Calculated properties

Calculations on NpLi6O6 (space group R-3m) with r2SCAN shifted to the HSE06 gap yield an absorption threshold for vertical transitions at α = 1 μm⁻¹ of 5.07 eV, a calculated energy difference ΔE (absorption onset minus band gap) of 0.75 eV, an absorption threshold for vertical transitions at α = 10 μm⁻¹ of 5.43 eV, a direct absorption coefficient at 589 nm of 0.00 per μm and a theoretical maximum power conversion efficiency of a 0.5 μm thick solar cell from direct absorption of 0.0 %.

Calculations on Sr14Fe14O39 (space group P1) with r2SCAN+U yield a V/N of 12.2 Å^3/atom.